First-principles data

compound; space group; case; theory; remark; result; observed
RhCo5; P-62m, hexagonal; -; HSE12; doubtful: it relaxed to a cell whose proportions differ from the given one's by over 8%; "density of electronic states g(E) within roughly 0.2 eV on either side of the Fermi level 0.236 states/eV per atom; spin polarisation of the electronic states near the Fermi level -2.64 %; maximum atom-resolved spin moment 2.382 μB"; -
NbNi3; P6_3/mmc, hexagonal; -; SevenNet-l3i5 (machine-learned potential); -; "G_VRH 40.33 GPa; modulus of elasticity (Hill average) 113.5 GPa; energy relative to the I4/mmm phase 23.21 meV/atom; ν_H 0.408; longitudinal acoustic velocity (polycrystalline average) 5.351 km/s; S-wave velocity of the polycrystalline material 2.113 km/s"; -
InCuAl2O4; P-6m2; -0.75% uniaxial strain along [11-20]; r2SCAN; -; "energy difference ΔE with respect to the unstrained lattice 0.630 meV/atom; uniaxial tensile stress (negative in compression) -2.280 GPa"; -
CaYPd5AsP; P4mm; -; MACE-MPA-0 (machine-learned potential); -; mean atomic volume 17.6 Å³/atom; -
Hf4WSe8Te2; P3m1; -; rev-vdW-DF2; -; density of electronic states g(E) within roughly 0.4 eV on either side of the Fermi level 0.307 states/eV per atom; -
chromium sesquioxide; Immm, orthorhombic; spiral magnetic structure, 120° turn angle; WC; -; net spin moment 0.00 μ_B/atom; -
carbon diselenide; Pa-3, cubic; -; vdW-DF2; -; mean atomic volume 33.2 Å³/atom; -
C16Co2F24S8; P-1, triclinic; -; PBEsol+DMFT; -; calculated E_g 0.47 eV; -
In3Y3RhCuZn; P-62c, hexagonal; -; MACE-MPA-0 (machine-learned potential); -; enthalpy of formation -0.56 eV atom⁻¹; -
Ag5Au2; I4/mmm; -; PBEsol; -; lowest q = 0 optical phonon frequency ν_opt (minus sign if imaginary) 45.55 1/cm; -
CrBrI2; Ama2, orthorhombic; -; r²SCAN+rVV10; not the ground state; enthalpy of formation -1.02 eV atom⁻¹; -
P2SeS2O2; C2/c, monoclinic; -; r²SCAN+D3(BJ); -; P-site bond distance averaged over the first neighbor shell 2.072 Å; -
TaNb5C3S6; Cm, monoclinic; -; BEEF-vdW; -; density of electronic states g(E) within roughly 0.4 eV on either side of the Fermi level 0.296 states/eV per atom; -
AgSbSeS; R3m, rhombohedral; -; HSE06; -; mean atomic volume 22.6 Å³/atom; -
palladium diphosphide; Pa-3, cubic; -; r2SCAN; -; "crystallographic density D_x 5.918 g/cm³; mean nearest-neighbour distance 2.248 Å; a 5.738 Å; average of the 6 shortest interatomic distances from the Pd site 2.412 Å"; PdP2 (NiP2 type, C2/c): density 5.631 g/cm³ (calculated from the unit cell)
LiHg2AlSe4; I-4, tetragonal; -; TPSSh; -; calculated E_g 1.69 eV; -